Calculations on an unsupported (100) nanosheet of 6 cation layers taken from the θ polymorph of Al2O3 (C2/m) (Miller indices referred to a 11.8 × 2.9 × 5.6 Å cell, 2×1 surface cell, 1 H2O adsorbed per 33 Å² cell on each surface) with r2SCAN+rVV10 (remark: not checked against measurements; sensitive to the arrangement of H; the k-mesh can miss a band edge) yield a mean ionization potential (IP) of the top and bottom surfaces of 5.84 eV, an electron affinity averaged over both surfaces of 1.17 eV and a calculated bandgap (counting any surface states) of 4.67 eV.

With r2SCAN+rVV10, we obtain for a free-standing (010) film of 4 cation layers cut from monoclinic (P21/c) ZrO2 (bare) (remark: not checked against measurements; the film left that phase as it relaxed, and what it became depends on the search; the k-mesh can miss a band edge) a mean ionization potential (IP) of the top and bottom surfaces of 8.30 eV, an electron affinity averaged over both surfaces of 4.05 eV and a calculated bandgap (counting any surface states) of 4.25 eV.